{"formula": "V3Zn6Al2Ga", "sg": "C2/m", "case": "at 8 GPa", "xc": "AM05", "calculated bandgap [eV]": 0.00}
{"formula": "Ba₂Cd₂In", "sg": "Immm, No. 71", "xc": "HSEsol", "calculated bandgap [eV]": 0.00}
{"formula": "B₅PAs₂Sb₂", "sg": "Imm2, No. 44", "xc": "mBJ", "harmonic average of the effective mass of holes over crystal directions [m_e]": 0.260}
{"formula": "In2CO", "sg": "R-3m", "xc": "LDA", "cell volume per atom [Å3/atom]": 14.4}
{"formula": "Sn3Si4C3", "sg": "R3m", "xc": "HISS", "density of states N(E) averaged over approximately E_F ± 0.2 eV [states/eV per atom]": 0.102}
{"formula": "Na₂ZnOTe", "sg": "P4/mmm, No. 123", "xc": "r2SCAN", "reflectance R at λ = 589 nm [%]": 21.43, "real part of the complex refractive index at 589 nm": 2.613, "imaginary refractive index (589 nm)": 0.500, "real part of the complex refractive index at 193 nm": 1.614, "imaginary refractive index (193 nm)": 1.643}
{"formula": "stannite Cu2CdSiTe4", "sg": "I-42m", "case": "+1.5% biaxial strain in the (001) plane, other dimensions held", "xc": "PBEsol", "lowest zone-centre optic mode frequency (negative when imaginary) [cm-1]": 44.25}
{"formula": "AuScO₂", "sg": "R3̄m, No. 166", "xc": "PBEsol", "K_0 [GPa]": 150}
{"formula": "diamond cubic Sn", "case": "(001) in-plane biaxial strain of +4.5%, no out-of-plane cell relaxation", "xc": "HSE06", "remark": "doubtful", "calculated bandgap [eV]": 0.23, "experiment": "unstrained Sn (α (gray tin), Fd-3m): band gap 0.0 eV (zero-gap)"}
{"formula": "Mg₆Ga₃Si₂Ge", "sg": "C2, No. 5", "xc": "AM05", "remark": "doubtful: it includes the strain energy of another functional's geometry", "Mg₂GaSi–Mg₂GaGe mixing energy (Amm2 endmembers as reference) [meV per atom]": 0.280}
{"formula": "LiGaF₄", "sg": "Cmmm, No. 65", "xc": "PBEsol", "calculated bandgap [eV]": 5.46}
{"formula": "AlGeS", "sg": "R3̄m, No. 166", "xc": "LDA", "formation enthalpy [eV/atom]": -0.61}